Calculations on tetragonal Na2Cu2SeTe in P4mm, no. 99 with HSE06 yield a calculated lowest direct band-gap energy E_dir of 1.399 eV.